Compound; Symmetry; Case; Functional; Remark; Change in germanium 2p binding energy from its perfect-crystal value [eV]; Initial-state contribution to the Ge 2p core-level shift relative to the perfect crystal [eV]; Final-state relaxation contribution to the Ge 2p BE shift from the perfect-lattice value [eV]
diamond-cubic Ge; Fd-3m; P on Ge's site next to interstitial H, at the measured lattice, charge 0, atom: Ge with 1 P at 2.38 Å and 3 Ge at 2.45 to 2.47 Å, 2.4 Å from the defect; r2SCAN ΔSCF; "such values missed their lab check; one k-point can split like atoms by about 0.3 eV"; 0.25; 0.22; 0.03